First-principles data

Ba₂Ca₂Ag₄As₃P (Cm) was studied in HSE06 (remark: doubtful: it includes the strain energy of another functional's geometry), where its ΔE_mix vs. P3̄m1 BaCaAg₂As₂ and P3̄m1 BaCaAg₂P₂ equals 2.185 meV/atom.